Calculated properties

At the r2SCAN+rVV10 level, PdTeBr2 in P-1, #2 shows an electric field gradient V_zz at Te of 51.4 ×10²¹ V/m² and an electric field gradient asymmetry η at the tellurium nucleus of 0.38.

According to r²SCAN, Ti4AgAu in P4/mmm, #123 has a L* of 82, a CIE a* of -3, a b* value of 1 and a CIELAB chroma C* of 3.